First-principles data

formula, space group, case, theory, remark, result
ruthenium monoaluminide, #221, "step along [011] on the Al-ended (100) surface, stoichiometric step of single-layer height, not reconstructed, (5 -1 1) vicinal model, terrace width = 10.5 Å, energetically preferred edge termination (PBEsol, midpoint chemical potentials), lowest edge coordination number 6 at Al", LDA on rescaled PBEsol geometries, the same calculation in r2SCAN+rVV10 missed its lab check, ledge formation energy per edge repeat unit 1308 meV; formation energy per unit length of step edge 312.4 meV/Å
CoSi2, -, "A step (close-packed, with a square microfacet) on the (111) surface, fluorite structure, unreconstructed, terrace ending in a whole Si-Co-Si layer, one layer high, from the vicinal (112) surface with terraces 8.7 Å wide, third lowest-energy edge termination in PBEsol at midway chemical potentials, whose least coordinated atom is Co with 4 neighbours, with 1 fewer Si atom per period than the crystal and its terraces would have", RPBE on rescaled PBEsol geometries, the same calculation in r2SCAN+rVV10 missed its lab check, step formation energy per period at chemical potentials midway between the elemental limits 1152 meV; step line energy at the midpoint of the chemical potential range bounded by the pure elements 302.6 meV/Å; step formation energy per period in the Co-rich limit (μ_Co of pure Co) 834 meV; step formation energy per period in the Si-rich limit (μ_Si of pure Si) 1470 meV
molybdenum, #229, "step along [010] on the (100) surface, no reconstruction, monolayer-high, from the (301) vicinal surface with 4.7 Å wide terraces", r2SCAN+rVV10 on rescaled PBEsol geometries, this method missed its lab check; not converged with the slab's thickness or the k-mesh, ledge formation energy per edge repeat unit 60 meV; formation energy per unit length of step edge 19.1 meV/Å
NiSi2, -, "A step (close-packed, with a square microfacet) on the (111) surface, fluorite structure, unreconstructed, terrace ending in a whole Si-Ni-Si layer, one layer high, from the vicinal (112) surface with terraces 8.8 Å wide, second lowest-energy edge termination in PBEsol at midway chemical potentials, whose least coordinated atom is Si with 5 neighbours, with 1 more Si atom per period than the crystal and its terraces would have", LDA on rescaled PBEsol geometries, the same calculation in r2SCAN+rVV10 missed its lab check, step formation energy per period at chemical potentials midway between the elemental limits 963 meV; step line energy at the midpoint of the chemical potential range bounded by the pure elements 253.9 meV/Å; step formation energy per period in the Ni-rich limit (μ_Ni of pure Ni) 1308 meV; step formation energy per period in the Si-rich limit (μ_Si of pure Si) 618 meV